First-principles data

| formula | case | theory | remark | result |
|---|---|---|---|---|
| atomic Cl adsorbed on Ni/Si-terminated NiSi(111) precovered with 1.3 iPr-amd per nm² | 1.54 nm² cell, iPr-amd: N,N'-diisopropylacetamidinate | RPBE//rev-vdW-DF2 | the same calculation in rev-vdW-DF2 missed its lab check on clean surfaces | E_ads (negative if bound) -3.38 eV |
| clean Pt(111) surface | adsorbed product of the step AlMe2(OiPr) → AlMe(OiPr)* + Me*, coverage 0.94 × 10¹⁴ cm⁻² | r2SCAN on r2SCAN+rVV10 geometries | the program warned about the relaxation's electronic state; the product may have lower forms | post-adsorption work function φ 4.83 eV |